Computed values

Sc3GaO in Pm-3m by r2SCAN → B_0 113 GPa
lanthanum(001) on yttrium fluoride (111) (β-YF3 structure) by r2SCAN+rVV10 with HSE06 band edges → Φ_Bn 2.63 eV